First-principles data

| crystal | system | functional | remark | result |
|---|---|---|---|---|
| a-GaZnO (Ga:Zn = 1:1) | O atom (bonded to 2 Ga and 1 Zn at 1.86 to 1.97 Å), pristine, quenched model 8 | HSE06 on r²SCAN geometries | such values missed their lab check; a learned potential made the glass | ¹⁷O C_Q 5.47 MHz |
| a-GaZnO (Ga:Zn = 5:1) | O atom (bonded to 3 Ga at 1.83 to 1.89 Å) (the higher in coupling of 2 such), pristine, quenched model 8 | r²SCAN | such values missed their lab check; a learned potential made the glass | ¹⁷O C_Q 6.59 MHz; electric-field-gradient (EFG) asymmetry η 0.33 |
| amorphous mixed oxide of indium, gallium and zinc in the atomic proportions 1:4:1 | O atom (bonded to 1 In, 1 Ga and 1 Zn; 3.51 Å from the defect) at an O vacancy (charge +2; the missing O was bonded to 2 Ga and 1 Zn; nearest metals Ga at 2.0 Å, Ga at 2.3 Å, Ga at 2.6 Å, Zn at 2.7 Å and In at 3.4 Å) | r²SCAN | such values missed their lab check; a learned potential made the glass; includes a lasting rearrangement of the glass | ¹⁷O C_Q -3.42 MHz; electric-field-gradient (EFG) asymmetry η 0.86 |
| a-GaZnO (Ga:Zn = 1:5) | O atom (bonded to 3 Ga; 2.80 Å from the defect) at an O vacancy holding two H (charge +2; as one H on metal and a hydroxyl; the missing O was bonded to 2 Ga and 1 Zn; nearest metals Ga at 1.7 Å, Zn at 2.0 Å, Ga at 2.9 Å, Zn at 3.0 Å and Ga at 3.3 Å) | HSE06 on r²SCAN geometries | such values missed their lab check; a learned potential made the glass | ¹⁷O C_Q 5.32 MHz |
| amorphous mixed oxide of indium, gallium and zinc in the atomic proportions 4:1:1 | O atom (bonded to 3 In; 2.58 Å from the defect) at interstitial H (charge -1; as H on metal; nearest metals In at 1.9 Å, In at 2.0 Å, In at 2.7 Å, In at 2.9 Å and In at 3.5 Å) | HSE06 on r²SCAN geometries | such values missed their lab check; a learned potential made the glass; usually not the lowest form at this charge | ¹⁷O C_Q 5.72 MHz |
| a-InZnO (In:Zn = 1:5) | O atom (bonded to 4 Zn; 3.65 Å from the defect) at interstitial H (charge -1; as H on metal; nearest metals Zn at 1.7 Å, Zn at 1.7 Å, Zn at 1.7 Å, Zn at 3.3 Å and Zn at 3.4 Å) | LAK on r²SCAN geometries | such values missed their lab check; a learned potential made the glass; usually not the lowest form at this charge | ¹⁷O C_Q 3.24 MHz |
| a-InZnO (In:Zn = 1:2) | O atom (bonded to 3 In and 1 Zn; to 2 In and 2 Zn without the defect; 1.91 Å from the defect) at an O vacancy holding two H (charge 0; as two H on metals; the missing O was bonded to 1 In and 3 Zn; nearest metals Zn at 1.8 Å, In at 1.8 Å, Zn at 2.2 Å, Zn at 2.7 Å and In at 3.2 Å) | HSE06 on r²SCAN geometries | such values missed their lab check; a learned potential made the glass; the sign means little, as η is near 1 | ¹⁷O C_Q -2.46 MHz |
| amorphous mixed oxide of indium, gallium and zinc in the atomic proportions 2:3:1 | O atom (bonded to 1 In and 2 Ga; 2.72 Å from the defect) at an O vacancy (charge +2; the missing O was bonded to 2 Ga and 1 Zn; nearest metals Ga at 1.7 Å, Ga at 2.3 Å, Zn at 2.5 Å, Ga at 3.4 Å and Zn at 3.7 Å) | LAK on r²SCAN geometries | such values missed their lab check; a learned potential made the glass; includes a lasting rearrangement of the glass | ¹⁷O C_Q 3.74 MHz |